[r2SCAN+D3(BJ)] WReS2Se2 (space group P-6m2), +0.75% biaxial strain in the (0001) plane: calculated band gap Eg = 0.00 eV